* rhombohedral MgHf2N2S2 (R-3m, #166): rev-vdW-DF2 enthalpy of formation -1.8 eV per atom
* Mg2Ga2(CN2)5 (P1): r²SCANh enthalpy of formation -0.3 eV per atom
* CeV4O12 (P4/nbm): DFT (r2SCAN) enthalpy of formation -2.7 eV per atom
* rhombohedral ZnTiMoO6 (R3, #146): hybrid DFT (HSE06) enthalpy of formation -2.2 eV per atom
* monoclinic ordered CuGa0.5Al0.5Se2 (Pc, #7): DFT (r2SCAN) enthalpy of formation -0.7 eV per atom
* trigonal Ti3S4 (P-3m1, #164): rev-vdW-DF2 enthalpy of formation -1.5 eV per atom
* trigonal ZrCuPS (P3m1, #156): DFT (r2SCAN) enthalpy of formation -1.2 eV per atom
* CaMgAu4O8 (I-4): DFT (r2SCAN) enthalpy of formation -1.1 eV per atom
* Li2CuSb (F-43m): DFT (r2SCAN) enthalpy of formation -0.5 eV per atom
* monoclinic LiSnS (C2/m, #12): DFT (r2SCAN) enthalpy of formation -0.8 eV per atom
* tetragonal LiCu2ZnTe4 (I-42m, #121): r²SCAN+rVV10 enthalpy of formation -0.2 eV per atom
* hexagonal CsGdS2 (P63/mmc, #194): r²SCAN+rVV10 enthalpy of formation -2.1 eV per atom
* CsInTe2 (C2/c): r²SCAN+rVV10 enthalpy of formation -0.9 eV per atom
* tetragonal LiAgIn2Se4 (I-4, #82): DFT (r2SCAN) enthalpy of formation -0.8 eV per atom
* orthorhombic LiBO2 (lithium metaborate) (Cmc21, #36): DFT (r2SCAN) enthalpy of formation -2.5 eV per atom [experiment: LiBO2 (P21/c): formation enthalpy -246.7 kcal/mol, or -2.674 eV/atom (298 K)]
* rhombohedral KSr2As (R-3m, #166): r²SCAN+rVV10 enthalpy of formation -0.8 eV per atom
* trirutile cobalt(II) tantalate: r²SCAN+U enthalpy of formation -2.8 eV per atom
* monoclinic K5Cu3O4 (P21, #4): r²SCAN+U enthalpy of formation -1.2 eV per atom
* rhombohedral CuCrSe2 (copper chromium diselenide) (R3m, #160): r²SCAN+rVV10 enthalpy of formation -0.6 eV per atom
* orthorhombic ZrSn2Se4 (Pbam, #55): DFT (r2SCAN) enthalpy of formation -0.9 eV per atom
* hexagonal ZrCoSb (P-62m, #189): DFT (r2SCAN) enthalpy of formation -0.5 eV per atom
* orthorhombic Rb2Mn3Te4 (Ibam, #72): r²SCAN+rVV10 enthalpy of formation -0.9 eV per atom
* rhombohedral NaWN2 (R-3m, #166): rev-vdW-DF2 enthalpy of formation -0.5 eV per atom
* monoclinic ordered K0.5Na0.5TaSi2O7 (Pc, #7): DFT (r2SCAN) enthalpy of formation -3.0 eV per atom